Simulation summary

cubic CuGaSn (F-43m) by MS-B86bl → volume per atom 19.0 Å3/atom